Computed values

With HSE06, we obtain for FeCo4ZnGa2 in P4/mmm a density of states within about 0.4 eV of the Fermi level of 0.440 states/eV per atom, a spin polarisation near the Fermi level of -40.85 % and a largest spin moment on one atom of 3.183 μB.
With HSE06, we obtain for Au3PdIn in P3m1 a density of states within about 0.4 eV of the Fermi level of 0.270 states/eV per atom.
With LDA, we obtain for monoclinic Ge2BiAsSe2 in Cm, #8 ((1+1) SL) (remark: doubtful: it includes the strain energy of another functional's geometry) a formation energy of -0.03 eV/atom.
With PBEsol, we obtain for rhombohedral In2Se in R-3m, #166 a theoretical band gap of 0.00 eV.
Calculations on NiGe2 in Pnnm with r2SCAN yield a density of states within about 0.4 eV of the Fermi level of 0.365 states/eV per atom.
Calculations on NbMoIr2Co4 in C2 (2 + 2 superlattice) with BEEF-vdW yield a magnetic moment of 0.28 μB/atom.
Calculations on Ti3Te in Cmcm with MS-B86bl yield a density of states within about 0.4 eV of the Fermi level of 0.921 states/eV per atom.
With r2SCAN, we obtain for monoclinic La4Se3S3 in Pm, #6 ((1+1) SL) an onset of strong absorption (10 per μm) of 2.845 eV, a reflectance at 589 nm of 24.16 %, a refractive index at 589 nm of 2.931, an extinction coefficient at 589 nm of 0.069, a refractive index at 193 nm of 2.055 and an extinction coefficient at 193 nm of 1.977.
With MACE-MPA-0 (machine-learned potential), we obtain for trigonal BiIn8Sb in P-3m1, #164 ((1+1) SL) a volume of 28.2 Å³/atom.
With r2SCAN, we obtain for tetragonal AgYMgLi in I-4m2, #119 ((3+3) SL) a formation energy of -0.09 eV/atom.
With LDA, we obtain for BiNbO4 in Cmc21 a formation energy of -2.47 eV/atom.
With LAK, we obtain for orthorhombic SnPd5 in Cmmm, #65 a density of states within about 0.4 eV of the Fermi level of 0.667 states/eV per atom.